Simulation summary

- ordered In₀.₁₂₅Al₀.₈₇₅P₀.₁₂₅As₀.₈₇₅ (Cm), neutral antisite P on the As sublattice (PAs) (site 4 of 5), 32-atom supercell: WC calculated widest gap near the Fermi level 1.229 eV, calculated gap between filled and empty levels 1.229 eV